Computed values

VWO$_5$ (P4/n); r²SCAN+U+rVV10; bulk modulus K 36 GPa